{"compound": "Ta-doped Σ5 (210)[001] symmetric tilt grain boundary of bcc W", "system": "one solute atom per 0.90 nm²", "method": "RPBE", "remark": "the same calculation in r2SCAN missed its lab check", "min E_seg vs. substitutional solute in bulk W (E_seg < 0: segregation favored) [eV]": -0.30}